Calculated properties

1. hafnium oxide, primary Hf recoil, monoclinic baddeleyite structure, axes a < b < c, β = 99°, bonded to 7 O, 192-atom cell at 0 K, kicked along [1 0.27 -0.19], 39° from pointing at a bonded neighbour, on a line that passes 0.9 Å from the O atom 4.3 Å ahead, one trajectory after a recoil of 11.9 eV: r2SCAN molecular dynamics (remark: may be off, as a trajectory didn't conserve energy well) potential energy over the perfect crystal's (at 93.45 fs) 9.37 eV, potential energy over the perfect crystal's (at 138.45 fs) 8.69 eV, potential energy over the perfect crystal's (at 205.95 fs) 7.12 eV, potential energy over the perfect crystal's (at 310.94 fs) 6.44 eV, potential energy over the perfect crystal's (at 464.69 fs) 5.76 eV, potential energy over the perfect crystal's (at 693.43 fs) 4.83 eV
2. the gas-phase reaction SiH3OCH3 → SiH2OCH3 + H: ωB97M-V//PBE0-D3(BJ) (remark: not checked against measurements) reaction enthalpy at 298 K 388.9 kJ/mol
3. atom of chlorine replacing aluminum at the coincidence interface joining the (111) face of Al₃Sc to the (0001) face of titanium, areal solute density 1/0.87 nm⁻², commensurate 1:4 surface cells, θ = 0°, ε(Ti) = -1.6%, -1.6%: RPBE (remark: not checked against measurements; an idealized interface, with no sites tried inside the Ti) segregation energy from a substitutional site in bulk Al3Sc (negative if bound) (most stable site) -1.00 eV
4. a-InGaZnO₄ cooled at a rate of 3 × 10¹² K/s, Ga atom (bonded to 4 O; 3.49 Å from the defect) at an O vacancy (charge +2; the missing O was bonded to 3 In; nearest metals In at 2.2 Å, In at 2.3 Å, In at 2.4 Å, Zn at 2.8 Å and Ga at 3.4 Å): HSE06 on r2SCAN geometries (remark: such values missed their lab check; a learned potential made the glass; includes a lasting rearrangement of the glass; the sign means little, as η is near 1) quadrupole coupling C_Q of ⁷¹Ga -11.5 MHz
5. silicon [#227], iron interstitial at the 30° Shockley partial, Burgers vector 1/6⟨112⟩, line along ⟨110⟩, glide plane (111), core structure: glide set, with its core atoms paired along the line, one defect per 15.4 Å of line: HSE06 on r2SCAN geometries (remark: the same calculation in r2SCAN missed its lab check; for the charge and state that HSE06 prefers) binding energy to the dislocation (positive if they attract, charge +1) 0.11 eV, binding energy to the dislocation (positive if they attract, charge 0) 0.24 eV
6. non-crystalline SiO₂ with 4.1 surface OH groups per square nanometer, tricarbonyl(cycloheptatriene)molybdenum adsorbed on a full inhibitor layer of butylphosphonic acid (bound by BuPO3H2 + OH* → PC4H10O3* + H2O; 3.4 per nm²), 1.45 nm² periodic slab model: HSE06-D3(BJ)//r2SCAN+rVV10 (remark: not checked against measurements; one patch of a glass that a learned potential made; the slab has a lower form) molecular adsorption energy (negative if bound) -0.78 eV
7. gas-phase abstraction Al(CH3CH(CH3)O)(CH3)2 + CH3 → Al(CH3CH(CH2)O)(CH3)2 + CH4: r2SCAN-D4//ωB97X-D3(BJ) (remark: the same calculation in ωB97M-V missed its lab check on activation energies) activation enthalpy at 298 K (from separated reactants, doublet path) 36.4 kJ/mol
8. F on O's site in amorphous In-Ga-Zn oxide (In:Ga:Zn = 2:1:2), at an O site originally bonded to Zn at 1.93 Å, Zn at 1.93 Å, In at 2.16 Å, In at 2.22 Å: HISS (remark: a learned potential made the glass; not checked against measurements; one site in one model; includes a lasting rearrangement of the glass) transition level below conduction band (+1/-1) -0.68 eV
9. amorphous oxide with a metal composition of In:Ga:Zn = 1:1:4, O atom (neighbours Zn at 2.00 Å (which has 4 O), Zn at 2.07 Å (4 O), In at 2.09 Å (5 O), In at 2.19 Å (6 O); 3.06 Å from the defect) at an O vacancy (charge +1; the missing O was bonded to 1 In, 1 Ga and 1 Zn; nearest metals In at 1.9 Å, Zn at 2.2 Å, Ga at 2.8 Å, Zn at 3.1 Å and Zn at 3.3 Å): LAK on r2SCAN geometries (remark: a learned potential made the glass; it may ionize in a larger cell; this form is never the stable one in HSE06) net s spin on the atom (in its PAW sphere) 0.006 electrons, net p spin on the atom (in its PAW sphere) 0.049 electrons
10. the aqueous conversion of [CoCl(H2O)5]⁺ (octahedral, quartet) to [CoCl(H2O)4]⁺ (trigonal bipyramidal, quartet), balanced by liquid water: r2SCAN-D4/SMD//B3LYP-D4 with no outer waters (remark: not checked against measurements) standard Gibbs energy change at 25 °C 13.1 kJ/mol
11. anatase TiO2 with 1 Be for Ti and 2 Ta for Ti in 8 formula units, lowest arrangement found, stress-free, space group P1: r2SCAN+rVV10 (remark: not checked against measurements) effective coordination number of Ti 5.9, largest displacement of Ti from its ideal site 0.10 Å, mean bond length of Be 1.580 Å, shortest bond of Be 1.564 Å, effective coordination number of Be 3, largest displacement of Be from its ideal site 0.83 Å
12. titanium trialuminide [#139], Sn diffusion by exchange with a vacancy, substitutional on the Al site, paired with V_Al: r2SCAN (remark: not checked against measurements; an upper bound; activation energies built on it missed their lab check) migration barrier (within the (001) plane) 1.04 eV, upper bound on the migration barrier (in all three dimensions) 1.64 eV, top of the highest hop in which the guest moves (above the lowest guest-vacancy pair) 0.84 eV